Computed values

1. HfZr5Au2Ag in Fmm2, orthorhombic, (001)-plane biaxial strain: +4.5%: MACE-MPA-0 (machine-learned potential) total energy per atom referenced to zero strain 13.78 meV per atom, half-trace of the in-plane stress tensor (compression negative) 2.090 GPa
2. BaSiO3 in Amm2, +1% biaxial strain in the (001) plane: rigid-ion Morse (force field) total energy per atom referenced to zero strain 2.077 meV per atom, half-trace of the in-plane stress tensor (compression negative) 2.450 GPa
3. Z phase (NbCrN), (001)-plane biaxial strain: -0.5%: PBE calculated band-gap energy 0.00 eV
4. Cd4Pb2S3Se3 in P3m1: PBEsol+U conduction-band effective mass 0.28 m_e
5. Al3P2As in P3m1: PET-OMAD-S (machine-learned potential) elastic stiffness constant C44 35.06 GPa, VRH Poisson's ratio 0.281, estimated Vickers hardness (empirical correlation) 6.029 GPa, polycrystalline longitudinal sound velocity 6.800 km s⁻¹, polycrystalline shear wave velocity 3.751 km s⁻¹, ΘD (elastic) 449.3 K
6. Hg2ZnSe3 in I-4m2: PET-OMat-S+D3(BJ) (machine-learned potential) bulk modulus B0 52 GPa
7. Mn2Co3Pt3 in P-4m2: RPBE density of electronic states g(E) within roughly 0.2 eV on either side of the Fermi level 1.288 states/eV per atom, spin polarization near EF -18.91 %, largest atomic spin magnetic moment 3.425 μB
8. AuCu2Sn in Amm2, orthorhombic: PET-OMat-S (machine-learned potential) (remark: without LO-TO splitting) highest-frequency Γ mode without LO–TO splitting 191 cm⁻¹